the As₂CdRbY(010) surface in No. 36 (22.5 Å thick film) was studied in PBE0@PBE, where its ionization potential (IP) equals 4.17 eV. The (001) surface plane of ferruccite (BF₄Na) (10.3 Å thick film) was studied in GGA-PBE, where its ionization potential (IP) equals 9.24 eV. the AlGa₂In₂P₅(112̄0) surface in No. 160 (4.0 Å thick film) was studied in GGA-PBEsol, where its ionization potential (IP) equals 5.61 eV. Within LDA, the Na₃O₄V(100) surface in No. 121 (10.0 Å thick film) is found to have an ionization potential (IP) of 5.41 eV. the Ga₂S₂Se(100) surface in No. 44 (3.7 Å thick film) was studied in LDA, where its ionization potential (IP) equals 6.06 eV. The (11-20) surface of Ca2PI in R-3m (8.6 Å film) was studied in LDA, where its ionization potential (IP) equals 4.07 eV. the zinc-blende NSc(110) surface (10.3 Å thick film) was studied in r2SCAN+rVV10, where its ionization potential (IP) equals 3.78 eV. the HfO₄Ti(001) surface in No. 12 (14.5 Å thick film) was studied in GGA-PBEsol, where its ionization potential (IP) equals 6.89 eV. A two-dimensional crystal of Br₄Cr₄OS₃ was studied in rev-vdW-DF2 (remark: doubtful), where its ionization potential (IP) equals 5.77 eV. The (11-20) surface of LiCaGaAs2 in P3m1 (8.3 Å film) was studied in GGA-PBEsol, where its ionization potential (IP) equals 4.15 eV. The (110) surface of zinc-blende CuCl in F-43m (11.2 Å film) was studied in r²SCAN, where its ionization potential (IP) equals 5.57 eV. Within optB88-vdW, a (112̄0)-oriented film of AlO₆ScY₂ (~8 Å thick, outermost O replaced by Se) is found to have an ionization potential (IP) of 6.90 eV. the HgTe₂Zn(112̄0) surface in No. 156 (9.0 Å thick film) was studied in HSEsol, where its ionization potential (IP) equals 5.80 eV. Experiment gives O2Si (amorphous) an ionisation energy of 9.4 eV. Within HSE06@PBE, the α-cristobalite O₂Si(100) surface (10.2 Å thick film) is found to have an ionization potential (IP) of 8.48 eV. Within GGA-PBE, the As₂Ga₄PSb(010) surface in No. 8 (10.3 Å thick film) is found to have an ionization potential (IP) of 4.87 eV. Within GGA-PBE, the (110) surface of thortveitite-type Mg2As2O7 in C2/m (15.5 Å film) is found to have an ionization potential (IP) of 7.59 eV. Within r2SCAN+D3(BJ), the AsGaInN(112̄0) surface in No. 160 (7.4 Å thick film) is found to have an ionization potential (IP) of 4.77 eV. In experiments on HgSe (F-43m), the ionisation energy is 5.8 eV (photoelectric threshold). Within GGA-PBEsol, the (11-20) surface of wurtzite HgSe in P63mc (10.9 Å film) is found to have an ionization potential (IP) of 5.35 eV. Within r²SCAN, a two-dimensional crystal of HfPtSSe₃ in No. 8 (2-layer) (remark: doubtful) is found to have an ionization potential (IP) of 5.62 eV. Within GGA-PBE, the AlGaN₂(112̄0) surface in No. 156 (9.5 Å thick film) is found to have an ionization potential (IP) of 5.80 eV. the SeTe₅(100) surface in No. 5 (17.5 Å thick film) was studied in PW91, where its ionization potential (IP) equals 5.05 eV. The (010) surface of Mg2CdZn2Te5 in Imm2 (4.4 Å film) was studied in GGA-PBEsol, where its ionization potential (IP) equals 5.56 eV. Measurements on GaN (P63mc) find an ionisation energy of 7.5 eV (p-type; sum of electron affinity and band gap). Within HSE06@PBE, the (10-10) surface of wurtzite GaN in P63mc (5.5 Å film) is found to have an ionization potential (IP) of 6.59 eV. Within LDA, the (11-20) surface of Hg2SSe in P3m1 (6.4 Å film) is found to have an ionization potential (IP) of 5.88 eV.